Calculations on Rh_{i} in 4H-carborundum (4H polytype, charge 0, spin 1/2, about C1 symmetry, nucleus: C with 3 Si at 1.77 to 1.97 Å and 1 Rh at 1.96 Å, with the most spin) with DD-PBE0 on HSE06 geometries yield an A_iso(¹³C) of 51.0 MHz, an axial component b of the carbon-13 hyperfine tensor (A∥ = a + 2b) of 37.4 MHz and a Voronoi spin population of the atom of 0.396 electrons.
Calculations on the Be_{C}–Al_{C} center in C (carbon) (Fd-3m, cubic) (charge +1, spin 1, about C3v symmetry, nucleus: C with 3 C at 1.51 to 1.58 Å, 1 Be at 1.66 Å and 1 Al at 2.14 Å, 3.02 Å from the atom with the most spin, mean of 3 alike) with DD-PBE0 on HSE06 geometries yield an A_iso(¹³C) of 3.92 MHz, an axial component b of the carbon-13 hyperfine tensor (A∥ = a + 2b) of 2.41 MHz and a Voronoi spin population of the atom of 0.036 electrons.